First-principles data

Within r2SCAN+rVV10, PtCo5Se12 (C2/m, No. 12) is found to have a free-carrier plasma frequency of 2.95 eV, an rms electron group velocity at EF of 3.30 ×10⁵ m/s, a ρ0 × λ of 20.1 ×10⁻¹⁶ Ω m², a smallest intraband plasma frequency of 1.61 eV, a highest plasma frequency ωp in any direction of 3.43 eV and a best-axis ρλ of 14.7 ×10⁻¹⁶ Ω m².
AuPd2Y3 (Cmmm, No. 65) was studied in DFT (r2SCAN), where its free-carrier plasma frequency equals 5.64 eV, its rms electron group velocity at EF equals 6.59 ×10⁵ m/s, its ρ0 × λ equals 10.7 ×10⁻¹⁶ Ω m², its smallest intraband plasma frequency equals 5.39 eV, its highest plasma frequency ωp in any direction equals 5.95 eV and its best-axis ρλ equals 9.74 ×10⁻¹⁶ Ω m².